Relaxed structures from a DFT study of the gas-phase oxidative addition RuCl2(CO)2 + CH4 → RuH(CH3)Cl2(CO)2

They can include metastable forms and fragments. Learned potentials proposed many of the starting structures.

A free molecule (3 C, 2 Cl, 4 H, 2 O and 1 Ru atoms, singlet), relaxed in ωB97X-D3(BJ):
12
pbc="F F F"
Ru 0.802 0.007 0.225
C -1.288 -0.232 0.379
H -1.414 -1.282 0.676
H -1.564 0.434 1.208
H -1.876 -0.006 -0.518
C 0.466 -1.194 -1.227
O 0.272 -1.928 -2.068
C 0.202 1.731 -0.355
O -0.151 2.76 -0.668
Cl 1.318 1.184 2.14
Cl 1.595 -1.92 1.214
H 1.639 0.446 -1.005

An intermediate (3 C, 2 Cl, 4 H, 2 O and 1 Ru atoms, singlet), relaxed in ωB97X-D3(BJ):
12
pbc="F F F"
Ru -0.518 -0.102 -0.391
C -1.849 -0.517 -1.604
O -2.666 -0.773 -2.35
C 0.586 -1.202 -1.314
O 1.284 -1.894 -1.892
Cl 0.015 1.878 -1.463
Cl -1.283 -1.63 1.168
C 0.872 0.855 1.57
H 1.155 0.136 0.763
H -0.166 1.222 1.56
H 1.54 1.714 1.443
H 1.031 0.312 2.51
